First-principles data

r2SCAN gives the Cl6 K2 Li1 Sc1(100) surface in I4/m, no. 87 (slab thickness = 13.8 Å) an electron affinity of 3.63 eV. PBEsol predicts that the (100) surface of Ca2SnO4 in Pbam (14.3 Å film) has an electron affinity of 3.78 eV. LDA gives a freestanding sheet of ordered MoS0.5Te1.5 in Pmn21, no. 31 (2 monolayers) (remark: doubtful) an electron affinity of 3.91 eV. r2SCAN+D3(BJ) predicts that a freestanding sheet of ordered HfS0.5Se1.5 in Pmn21, no. 31 (layer count 1) has an electron affinity of 4.98 eV. HISS gives the neutral P vacancy (VP) in a sheet of F2 O6 P2 Zr1 (cell size N_atoms = 33) (remark: doubtful) an electron affinity of 4.63 eV. mBEEF predicts that the chalcopyrite Ga0.5Al0.5As(110) surface (slab thickness = 10.0 Å) has an electron affinity of 4.37 eV. HSE06 gives the C1 F1 Fr1 O3 Pb1(11-20) surface in P-6m2, no. 187 (slab thickness = 8.1 Å) an electron affinity of 1.59 eV. SOGGA gives a film, in (101) orientation, of Pt1 Te1 (roughly 14 Å in thickness, outermost Te sites occupied by S) an electron affinity of 5.15 eV. r2SCAN gives the (100) surface of Rb2CaSn2Se4 in C2/m (7.7 Å film) an electron affinity of 2.94 eV. SCAN predicts that the Ba2 S3 Sr1(10-10) surface in P-3m1, no. 164 (slab thickness = 15.2 Å) has an electron affinity of 2.06 eV. r2SCAN predicts that the Hg1 I1 Sb1 Te1(010) surface in Cm, no. 8 (slab thickness = 10.6 Å) has an electron affinity of 4.14 eV. vdW-DF-C09 predicts that the Ca1 Hg1 P2 Sr1(010) surface in Cmc21, no. 36 (slab thickness = 8.3 Å) has an electron affinity of 1.67 eV. r2SCAN predicts that the (001) surface of IrAsTe in P21/c (15.5 Å film) has an electron affinity of 4.57 eV. mTASK gives the ordered Sr0.2Ca0.8S(100) surface in C2/m, no. 12 (slab thickness = 5.8 Å) an electron affinity of 0.56 eV. LDA gives the Ga2 Po1 Se4(101) surface in I4/m, no. 87 (slab thickness = 9.7 Å) an electron affinity of 4.25 eV. sX-LDA gives the Be1 S5 Zn4(100) surface in I-4m2, no. 119 (slab thickness = 7.4 Å) an electron affinity of 3.25 eV. HSEsol predicts that the (100) surface of BaCrO4 in Pnma (9.0 Å film) has an electron affinity of 2.72 eV. PBEsol predicts that the Se5 Tl2(010) surface in C2/m, no. 12 (slab thickness = 12.3 Å) has an electron affinity of 4.53 eV. HSE06@PBE gives the Hg1 Na4 P2(11-20) surface in R-3m, no. 166 (slab thickness = 5.0 Å) an electron affinity of 2.00 eV. r2SCAN+rVV10 gives a freestanding sheet of H3 Hg1 P1 in P21/m, no. 11 (3 monolayers) an electron affinity of 2.79 eV. PBEsol+D3 predicts that the (100) surface of Al6AsSb5 in C2 (12.9 Å film) has an electron affinity of 4.22 eV. HSE06 predicts that the lanthanum sesquiselenide(100) surface in P21/m, no. 11 (slab thickness = 8.2 Å) has an electron affinity of 3.58 eV. HSE03+SOC predicts that the Ge1 Sc2 Te4(001) surface in P-1, no. 2 (slab thickness = 12.8 Å) has an electron affinity of 4.53 eV. PBEsol gives Br substituting for Cl in a sheet of SbSeCl (1 in 12) (remark: doubtful) an electron affinity of 4.53 eV.